First-principles data

## Si(111) with a full layer of F, one on each top Si atom, etch step (*Si)3Si• + CH3Cl(g) → (*Si)3SiCl + CH3(g) (the dangling bond taking Cl from CH3Cl), 1.15 nm² surface cell
r2SCAN+rVV10 results
length of the new Si-Cl bond in the product: 2.06 Å